At the LDA level, HfZr3S3Se5 [P3m1] shows a volume of 22.6 Å³/atom.
At the PBEsol level, CaZn4S4Se [R3m] shows a formation energy of -0.95 eV/atom.
According to CAM-B3LYP, Bi2WO6 [Aea2] has a theoretical smallest direct gap of 6.236 eV.
At the HISS level, YGaO3 [R-3c] (remark: without LO-TO splitting) shows a highest zone-center phonon of 771 cm-1.
At the DD-r2SCANH level, CdMg4S4Se [I-4m2] (ε_biax = -4.5% in the (110) plane) shows a theoretical band gap of 4.55 eV.
According to PBEsol, anti-La2O3-type Mg3N2 (remark: without LO-TO splitting) has a highest zone-center phonon of 538 cm-1.
According to rev-vdW-DF2, 2H-TaSe2 [P6_3/mmc] (-0.8% strain applied along the [1-100] axis) (remark: without LO-TO splitting) has a highest zone-center phonon of 260 cm-1.
At the r2SCAN level, Pb2Fe2OS2F2 [I4/mmm] (lattice parameters set to Ba2Fe2OS2F2 values) shows a largest spin moment on one atom of 3.464 μB.
According to HSE06, La2AuAg3 [Pmm2] (pressurized to 1 GPa) has a theoretical band gap of 0.00 eV.
According to MACE-MPA-0 (machine-learned potential), TiVMoRu [F-43m] has a longitudinal speed of sound in a polycrystal of 6.492 km/s, a transverse speed of sound in a polycrystal of 3.291 km/s and an elastic Debye temperature of 450.3 K.
At the r2SCAN level, SrSb2Sc2O7 [R32] shows a formation energy of -2.61 eV/atom.
At the PET-OMAD-S (machine-learned potential) level, PdAu [Pmma] shows a shear modulus (Hill average) of 53.62 GPa, a Young's modulus (Hill average) of 146.4 GPa, a Poisson's ratio (Hill average) of 0.366, a longitudinal speed of sound in a polycrystal of 3.975 km/s, a transverse speed of sound in a polycrystal of 1.830 km/s and an elastic Debye temperature of 245.0 K.
According to r2SCAN, TaMo5 [P2/m] (+1% strain applied along the [100] axis) has a lowest optical phonon at the zone centre (negative if imaginary) of 162.4 cm⁻¹.
According to r2SCAN+rVV10, Ca4I5Cl3 [Cm] (remark: doubtful) has an electron effective mass of 1.01 m_e.
At the PET-OMat-S+D3(BJ) (machine-learned potential) level, Cd3Zn2Te5 [Imm2] shows a formation energy of -0.36 eV/atom.
At the HSE06 level, MoIr2Zn [P4/mmm] shows a formation energy of -0.35 eV/atom.